Simulation summary

monoclinic Ag3SbS2Se2 (C2, #5), Cl replacing S, 1 in every 8 substituted
functional: MVS
computed widest gap near the Fermi level: 0.858 eV
computed gap between filled and empty levels: 0.000 eV